Computed values

| Formula | Case | Method | Remark | Share of the conduction band edge on O [%] | Spin splitting of the conduction band edge (minority minus majority) [eV] |
|---|---|---|---|---|---|
| GaAlAs2 (P-4m2) doped with oxygen to 6.8×10²⁰ cm⁻³ (3.12% of the arsenic sites) | chemically ordered alloy, supercell of neutral dopants, lattice constants from undoped r2SCAN, m dopant site, SOC not included | LAK on r2SCAN geometries | not checked against measurements; another form is close in energy, and other methods may prefer it | 0.7 | -0.083 |